Calculated properties

Calculations on the overall reaction MoF$_5$(g) + (13/2) SiH$_3$Cl(g) = MoSi$_2$(s) + (5/4) SiF$_4$(g) + (13/4) SiCl$_2$(g) + (39/4) H$_2$(g) with RPBE//rev-vdW-DF2 (remark: this method missed its lab check, putting depositions too far uphill) yield a ΔE$_{rxn}$ (electronic) of -2.35 eV, a Gibbs free energy of reaction at 200 °C and 1 bar partial pressure of each gas of -6.14 eV, a Gibbs free energy of reaction at 300 °C and 1 bar partial pressure of each gas of -6.84 eV and a Gibbs free energy of reaction at 400 °C and 1 bar partial pressure of each gas of -7.55 eV.
Calculations on the reaction O-H* + Mo(NMe2)4 → O-Mo(NMe2)3* + HNMe2 (Mo(NMe2)4 = tetrakis(dimethylamido)molybdenum) at a full inhibitor layer of bis(dimethylamino)dimethylsilane (bound by SiMe2(NMe2)2 + H* → SiC4H12N* + C2H7N; 1.8 per nm²), less one molecule per cell, on OH-terminated amorphous Al$_2$O$_3$ (7.2 OH nm⁻²) (surface cell area 1.11 nm², p = 10 Pa) with transition-state theory on rev-vdW-DF2//r²SCAN+rVV10 (remark: not checked against measurements; its electronic state is in doubt; one patch of a glass that a learned potential made; the slab has a lower form; with estimated vibrations) yield an E$_A$ (Arrhenius) for volatile product desorption at 250 °C of 0.71 eV and a log10[k$_{des}$(product) (s⁻¹)] at 250 °C of 12.0.
With RPBE//rev-vdW-DF2, we obtain for CH3F adsorbed on N-terminated ε-TaN(10-11) (remark: the same calculation in rev-vdW-DF2 missed its lab check) a ΔE$_{ads}$ (negative for stable adsorption) of -0.30 eV and a ΔE$_{form}$ with CH$_4$, HF and H$_2$ gases as the energy reference of 0.90 eV.
With DD-r²SCAN + one-dimensional multiphonon theory with HSE06 coupling, we obtain for Be on the Al site paired with the Al vacancy (Be$_{\mathrm{Al}}$–V$_{\mathrm{Al}}$) in AlN (spin magnetic moments of 0 and 1 μB in charge states 0 and -1, respectively) (remark: the spin is unsure; may be a broken-symmetry spin state; from an extrapolated curve; other routes probably dominate; such values missed their lab check badly, and real capture can be far faster) a hole-capture cross section of the -1 charge state at room temperature, direct multiphonon process of 1.1e-17 cm².